Within scattering in proportion to the density of states in r2SCAN, As2Cs2Ni (Cmcm, orthorhombic) (temperature: 600, doping: 20) is found to have a Seebeck coefficient with 10²⁰ electrons per cm³ at 600 K, with scattering in proportion to the density of states of -233 μV/K and a Seebeck coefficient with 10²⁰ holes per cm³ at 600 K, with scattering in proportion to the density of states of 348 μV/K.